Within r²SCAN, monoclinic MnFeCo2Ga4 (C2/m, no. 12) is found to have a states at the Fermi level of 0.30 per eV per atom.
Ta2AuZn (Cmm2) was studied in r²SCAN, where its states at the Fermi level equals 0.59 per eV per atom.
monoclinic CsRb2HfBr8 (P2/m, no. 10) was studied in r2SCAN+rVV10, where its states at the Fermi level equals 0.047 per eV per atom.
Within r2SCAN+rVV10, orthorhombic Ca2AuTe (Cmcm, no. 63) is found to have a states at the Fermi level of 0.41 per eV per atom.